DFT results

an O vacancy near the interface of amorphous HfO2 on monolayer WS2, 3.0 Å into the amorphous HfO2 from interface 2, at a site bonded to 4 Hf
functional: HSE06+D3(BJ)
remark: one site in one model; one charge is only metastable; this method missed its lab check
vertical charge transition level (0 → +1, at the charge-0 geometry) above the valence band edge of monolayer WS2: 1.38 eV
relaxation energy after the vertical transition from charge 0 to +1: 0.99 eV
ΔQ = (Σ m_i ΔR_i²)^½ between charge states +1 and 0: 3.7 amu^½ Å